With DFT-PBE, we obtain for orthorhombic Zr3GeO8 (Immm, no. 71) (-2% uniaxial strain along [010]) a largest Zr–ligand distance in the first coordination shell of 2.148 Å and a strain averaged over the two transverse directions of 0.252 %.
Calculations on rhombohedral NiZnTi2O6 (R3, no. 146) (-1% uniaxial strain along [1-100]) with DFT-PBEsol yield a largest atomic spin magnetic moment of 1.492 μB, a strain energy of 0.772 meV per atom and a uniaxial stress σ (positive in tension) of -2.288 GPa.